Simulation summary

Q: What does r²SCAN+rVV10 give for Mg8Hg8Zn16CSe32 [No. 8] (no spin)?
A: The volume is 24.4 Å³ per atom.

Task: estimate the r²SCAN+rVV10 result for Sc5Al2Ge2 [Pnma] (no spin).
Answer: volume 20.4 Å³ per atom

Q: What does r2SCAN give for MnCo [No. 123]?
A: The volume is 11.8 Å³ per atom.

Task: estimate the r2SCAN result for Cu2CdSnS4 [I-4].
Answer: volume 21.2 Å³ per atom